Task: estimate the PET-MAD-S 1.6 (machine-learned potential) result for CdZn₄S₃Se₂ (R3m).
Answer: volume 22 A^3/atom

Q: What does PET-MAD-S 1.6 (machine-learned potential) give for CsRbCl₂ (P4/mmm)?
A: The volume is 33 A^3/atom.

Task: estimate the MACE-MPA-0+D3(BJ) (machine-learned potential) result for SnGe₂SiO₈ (Cmm2) (biaxial ε_∥ = +2%, (001) plane).
Answer: volume 10 A^3/atom

Task: estimate the rev-vdW-DF2 result for Sc₂Ge₂Te₅ (P-3m1).
Answer: volume 29 A^3/atom

Task: estimate the PBEsol result for Co₂Ni (Cm) ([001] axis strained uniaxially by +3%).
Answer: volume 10 A^3/atom

Task: estimate the LDA result for Li₂InSn (Fm-3m) (external pressure of 4 GPa).
Answer: volume 17 A^3/atom

Task: estimate the MACE-MPA-0 (machine-learned potential) result for ZrTaSi2 (Pmmm).
Answer: volume 17 A^3/atom

Q: What does optB88-vdW give for WS₃ (Pm-3m) (biaxial ε_∥ = -1.2%, (111) plane)?
A: The volume is 26 A^3/atom.